At the ωB97X-D3(BJ) level, the gas-phase ligand-exchange reaction MoOF4 + SiCl4 → MoOClF3 + SiCl3F shows an entropy of reaction at 298 K and 1 bar of 22.7 J/(mol K) and a change in zero-point energy on reaction of 0.7 kJ/mol.
According to BEEF-vdW on rev-vdW-DF2 geometries, an ordered monolayer of the carboxylic acid C7H6O2 (R-COOH → RCOO* + ½ H2, R = phenyl) on bare Al(111) surface (packing density 4.15 molecules/nm², 2 per supercell) (remark: this kind of calculation missed its lab check; such changes were mostly too negative; a thicker slab binds a little more weakly) has a work function change upon coating of -1.51 eV.